{"compound": "cubic titanium(IV) sulfide", "space_group": "Fd3̄m, cubic", "method": "PBE+D3(BJ)", "cell parameter a [Å]": 9.605, "mass per unit volume [g/cm³]": 3.358, "average nearest-neighbor distance [Å]": 2.412, "minimum nearest-neighbour distance for Ti [Å]": 2.412, "measured": "TiS2 (C6, P-3m1): density = 3.27 g/cm³"}
{"compound": "ordered Ta₀.₅Nb₀.₅WS₄", "space_group": "P1, triclinic", "system": "biaxial ε_∥ = -2%, (100) plane", "method": "r2SCAN+D3(BJ)", "cell parameter a [Å]": 3.186, "cell length b [Å]": 5.533, "cell length c [Å]": 12.67, "mass per unit volume [g/cm³]": 6.893, "average nearest-neighbor distance [Å]": 2.406, "shortest Ta–X distance (X in the first shell) [Å]": 2.425}